Simulation summary

Formula	Space group	Functional	Calculated band gap [eV]
C14H17F2NO4	P-1, No. 2	DFT-HSE06	5.25
Pd2AuSb	P4/mmm	DFT-HSE06	0.00
rubidium potassium cobalt oxide (RbK2CoO4)	I-42m, No. 121	DFT-HSE06	2.38
manganese scandium fluoride (MnScF7)	P21, No. 4	DFT-HSE06	4.72
Au5SiSb	P4/mmm	DFT-HSE06	0.00
Ba5Bi2OS	P4/mmm, No. 123	DFT-HSE06	1.02
yttrium bismuth oxide (YBi3O6)	R-3, No. 148	GW (G0W0@r2SCAN)	3.82
MnCr2VO6	P1	DFT-HSE06	1.73